Simulation summary

* R3m InGaZnO4 with W substituted for 6.25% of the Zn atoms (7.7×10²⁰ cm⁻³), crystal with Ga and Zn in separate layers, periodic array of neutral dopants, at the undoped r2SCAN lattice, site symmetry 3m, no spin-orbit coupling: DFT (r2SCAN) (remark: the same calculation in HSE06 missed its lab check) m*_opt ∥ c (undoped host, rigid bands, same n) 0.606 m₀, optical effective mass for E ⊥ c (pure host, rigid bands, equal electron count) 0.458 m₀
* P-4m2 phase of Si3Ge with thallium substituted for 3.12% of its germanium atoms (3.8×10²⁰ dopants per cm³), ordered alloy, periodic array of neutral dopants, at the undoped r2SCAN lattice, no spin-orbit coupling: TASK on r2SCAN geometries (remark: the same calculation in HSE06 missed its lab check) rigid-band optical effective mass of the undoped host along the c axis at the same hole density 0.293 m₀, m_opt,⊥c of the pristine host under rigid-band hole doping to the same carrier concentration 0.296 m₀